First-principles data

hexagonal ordered In0.5Ga0.5Se (space group P-6m2); DFT (LDA) (remark: doubtful: it includes the strain energy of another functional's geometry); energy of formation -0.49 eV/atom
Zn3InGaO6 (space group R3m); DFT-r2SCAN; energy of formation -1.64 eV/atom
trigonal Zn3SiSe (space group P3m1); LAK (remark: doubtful: it includes the strain energy of another functional's geometry); energy of formation 0.00 eV/atom
trigonal Ga4TeSeS2 (space group P3m1); PBE+D3(BJ); energy of formation -0.53 eV/atom
hexagonal Na2Hg2CS (space group P-6m2); DFT (LDA); energy of formation 0.42 eV/atom
Sn2Mo2Se3Te5 (space group P3m1); rev-vdW-DF2; energy of formation -0.14 eV/atom
orthorhombic La2Pd2GaAs (space group Imm2); optB88-vdW; energy of formation -1.02 eV/atom
monoclinic Tl3AlGa2S3Se3 (space group Cm); rVV10; energy of formation -0.40 eV/atom
rhombohedral Ru2CoAgAl4 (space group R-3m); RPBE (remark: doubtful: it includes the strain energy of another functional's geometry); energy of formation -0.45 eV/atom
trigonal InGaAlP3 (space group P3m1); PW91; energy of formation -0.42 eV/atom
trigonal TiMoN2 (space group P-3m1); DFT-PBEsol; energy of formation -1.20 eV/atom
triclinic ordered PtS0.5Se1.5 (space group P-1); r²SCAN+rVV10 (remark: doubtful: it includes the strain energy of another functional's geometry); energy of formation -0.44 eV/atom
orthorhombic ordered In0.625Ga0.375 (space group Pmmm); SevenNet-l3i5 (machine-learned potential); energy of formation 0.04 eV/atom
monoclinic ordered Sn1.5Ge0.5C (space group Cm); r²SCAN+rVV10 (remark: doubtful: it includes the strain energy of another functional's geometry); energy of formation 0.68 eV/atom
trigonal Co10NiCu (space group P3m1); DFT (LDA) (remark: doubtful: it includes the strain energy of another functional's geometry); energy of formation 0.06 eV/atom
trigonal Mo2SSe2Te (space group P3m1); PBE+D3(BJ); energy of formation -0.64 eV/atom
tetragonal ordered PbS0.8Se0.2 (space group I4/mmm); DFT (LDA); energy of formation -0.59 eV/atom
hexagonal Co2In2O5 (space group P6_3/mmc); PBE+U; energy of formation -1.61 eV/atom
TiMoSe4 (space group P-6m2); DFT (LDA) (remark: doubtful: it includes the strain energy of another functional's geometry); energy of formation -0.84 eV/atom
cubic Y12Ni6In (space group Im-3); DFT-PBE; energy of formation -0.37 eV/atom
Hf4S7Se (space group R3m); PET-OMat-S (machine-learned potential); energy of formation -1.55 eV/atom
orthorhombic Ge5Sn7 (space group Pmm2); rVV10 (remark: doubtful: it includes the strain energy of another functional's geometry); energy of formation 0.07 eV/atom
Ge3P4 (space group P31c); SevenNet-l3i5 (machine-learned potential); energy of formation 0.12 eV/atom
monoclinic PdIr3GeSi3 (space group Pm); DFT-PBEsol; energy of formation -0.64 eV/atom